{"formula": "ordered Ba0.25Sr0.75Cu2O4", "sg": "Cmmm, no. 65", "xc": "GGA-PBEsol", "ΔHf [eV atom⁻¹]": -1.30}
{"formula": "Na3BaSrN", "sg": "R3m", "xc": "r²SCAN", "ΔHf [eV atom⁻¹]": -0.31}
{"formula": "Pb3Nb6Si4O26", "sg": "P31m, no. 157", "xc": "r²SCAN", "ΔHf [eV atom⁻¹]": -2.72}
{"formula": "ICl", "sg": "P63/m, no. 176", "xc": "r2SCAN+D4", "ΔHf [eV atom⁻¹]": -0.17, "experimental value": "ICl (P21/c): formation enthalpy -8 kcal/mol (298 K)"}
{"formula": "LiHgSI", "sg": "Pna21, no. 33", "xc": "r2SCAN+rVV10", "ΔHf [eV atom⁻¹]": -0.81}
{"formula": "Lu5Pd2Bi", "sg": "I4/mcm, no. 140", "xc": "r2SCAN+rVV10", "ΔHf [eV atom⁻¹]": -0.73}
{"formula": "SrCu2SiAs", "sg": "I4mm, no. 107", "xc": "r²SCAN", "ΔHf [eV atom⁻¹]": -0.52}
{"formula": "AuIrTe4", "sg": "P2/m, no. 10", "xc": "r2SCAN+D4", "ΔHf [eV atom⁻¹]": -0.25}
{"formula": "KBF4", "sg": "I-42m, no. 121", "xc": "r2SCAN+rVV10", "ΔHf [eV atom⁻¹]": -3.25, "experimental value": "KBF4 (Pnma): formation enthalpy -1881.5 kJ/mol (298 K)"}
{"formula": "Y6TeO12", "sg": "R-3, no. 148", "xc": "r²SCAN", "ΔHf [eV atom⁻¹]": -3.40}
{"formula": "Hg4SbCl5", "sg": "P1, no. 1", "xc": "r2SCAN+rVV10", "ΔHf [eV atom⁻¹]": -0.68}
{"formula": "AcF3", "sg": "Pmmn, no. 59", "xc": "r²SCAN", "ΔHf [eV atom⁻¹]": -4.51}